Task: estimate the r²SCAN+rVV10 result for HfSe2 in R-3m, No. 166.
Answer: formation energy from the elements -1.54 eV/atom

Task: estimate the r²SCAN+rVV10 result for BaAl2Te2Se2 in Cccm.
Answer: formation energy from the elements -1.26 eV/atom